DFT results

NbTa<sub>2</sub>CN<sub>2</sub> in No. 6
functional: PET-MAD-S 1.6 (machine-learned potential)
formation energy per atom: -0.99 eV/atom

WTaSe4 in P-6m2
functional: DFT (PBE)
DOS near E<sub>F</sub> (about ±0.2 eV): 0.428 states/eV per atom